With DFT-r2SCAN, we obtain for monoclinic Al₆As₅Sb (space group Pm) a threshold energy for strong absorption (10 per micrometer) of 3.037 eV, a power reflection coefficient at 589 nm of 29.11 %, a RI at 589 nm of 3.344, an optical extinction coefficient at a wavelength of 589 nm of 0.020, a RI at 193 nm of 1.302 and an optical extinction coefficient at a wavelength of 193 nm of 2.720. Calculations on AgCu7 (space group R-3m) with SevenNet-l3i5 (machine-learned potential) yield a K0 of 134 GPa.